Calculated properties

When monoclinic KNH$_4$O (C2/m) is calculated with r²SCAN + spin-orbit coupling, the E$_g$ (r2SCAN+SOC) is 4.53 eV. When Rb3At2Br (Immm) is calculated with r²SCAN + spin-orbit coupling, the E$_g$ (r2SCAN+SOC) is 2.96 eV. When triclinic C$_5$H$_{10}$N$_2$S$_5$ (P$\bar{1}$) is calculated with r²SCAN + spin-orbit coupling, the E$_g$ (r2SCAN+SOC) is 3.25 eV. We ran r²SCAN + spin-orbit coupling on trigonal Ca$_2$SrAs$_2$ (P$\bar{3}$m1) and found that its E$_g$ (r2SCAN+SOC) is 1.87 eV. When orthorhombic BiGaSe$_3$O$_9$ (P2$_1$2$_1$2$_1$) is calculated with r²SCAN + spin-orbit coupling, the E$_g$ (r2SCAN+SOC) is 3.59 eV. When orthorhombic CuLuSrSe$_2$S (Cmcm) is calculated with r²SCAN + spin-orbit coupling, the E$_g$ (r2SCAN+SOC) is 1.33 eV. When K3La2AcS6 (C2/m) is calculated with r²SCAN + spin-orbit coupling, the E$_g$ (r2SCAN+SOC) is 3.02 eV. We ran r²SCAN + spin-orbit coupling on monoclinic Al$_2$PbCl$_8$ (C2/c) and found that its E$_g$ (r2SCAN+SOC) is 3.77 eV. We ran r²SCAN + spin-orbit coupling on rhombohedral Be$_2$Ag$_2$KF$_7$ (R32) and found that its E$_g$ (r2SCAN+SOC) is 2.75 eV. When triclinic MgGe$_2$O$_5$ (P$\bar{1}$) is calculated with r²SCAN + spin-orbit coupling, the E$_g$ (r2SCAN+SOC) is 3.49 eV. When monoclinic Ag$_3$ScP$_2$O$_8$ (C2/m) is calculated with r²SCAN + spin-orbit coupling, the E$_g$ (r2SCAN+SOC) is 2.11 eV. When triclinic AlSb$_2$Se$_2$Cl$_4$ (P$\bar{1}$) is calculated with r²SCAN + spin-orbit coupling, the E$_g$ (r2SCAN+SOC) is 1.22 eV. We ran r²SCAN + spin-orbit coupling on orthorhombic Hf$_2$Ba$_3$Se$_7$ (Cmmm) and found that its E$_g$ (r2SCAN+SOC) is 0.58 eV. When KOCN (Ima2) is calculated with r²SCAN + spin-orbit coupling, the E$_g$ (r2SCAN+SOC) is 5.42 eV. When C8H16N2NiS2 (C2/c) is calculated with r²SCAN + spin-orbit coupling, the E$_g$ (r2SCAN+SOC) is 1.92 eV. We ran r²SCAN + spin-orbit coupling on tetragonal Tl$_3$Ge$_2$Cl$_7$ (I4/mmm) and found that its E$_g$ (r2SCAN+SOC) is 1.21 eV. We ran r²SCAN + spin-orbit coupling on monoclinic Cs$_6$H$_3$Br$_2$Cl (C2/m) and found that its E$_g$ (r2SCAN+SOC) is 3.47 eV. When orthorhombic ScBeCsSe$_3$ (Cmcm) is calculated with r²SCAN + spin-orbit coupling, the E$_g$ (r2SCAN+SOC) is 1.89 eV. We ran r²SCAN + spin-orbit coupling on RbCd4AsP2 (R-3m) and found that its E$_g$ (r2SCAN+SOC) is 0.25 eV. When orthorhombic AgSCl$_5$ (Imma) is calculated with r²SCAN + spin-orbit coupling, the E$_g$ (r2SCAN+SOC) is 1.13 eV. When trigonal Y$_3$TeI$_7$ (P3m1) is calculated with r²SCAN + spin-orbit coupling, the E$_g$ (r2SCAN+SOC) is 2.23 eV. When rhombohedral rubidium trifluorocadmate (R$\bar{3}$c) is calculated with r²SCAN + spin-orbit coupling, the E$_g$ (r2SCAN+SOC) is 3.99 eV. We ran r²SCAN + spin-orbit coupling on cubic Cs$_2$YbFeC$_6$N$_6$ (Fm$\bar{3}$m) and found that its E$_g$ (r2SCAN+SOC) is 0.55 eV. We ran r²SCAN + spin-orbit coupling on MoOF4 (P21/c) and found that its E$_g$ (r2SCAN+SOC) is 4.23 eV.